Computed values

Fr3TlCl4 (P2/c) by r2SCAN+rVV10 → average QTAIM atomic volume of Fr 44.3 Å3, average QTAIM atomic volume of Tl 35.1 Å3, average QTAIM atomic volume of Cl 37.8 Å3
Au4Ca2Sr (Immm, No. 71) by DFT-r2SCAN → average QTAIM atomic volume of Sr 19.4 Å3, average QTAIM atomic volume of Ca 14.4 Å3, average QTAIM atomic volume of Au 32.6 Å3
Cm5O4(SeO3)2Cl3 (C2/m, No. 12) by DFT-r2SCAN → average Bader volume of Cm 17.5 Å3, average QTAIM atomic volume of Se 15.2 Å3, average QTAIM atomic volume of Cl 31.5 Å3, average QTAIM atomic volume of O 13.6 Å3
Ca3Ce2HfN6 (C2/m, No. 12) by DFT-r2SCAN → average QTAIM atomic volume of Ca 12.3 Å3, average QTAIM atomic volume of Ce 16.3 Å3, average QTAIM atomic volume of Hf 11.2 Å3, average QTAIM atomic volume of N 16.0 Å3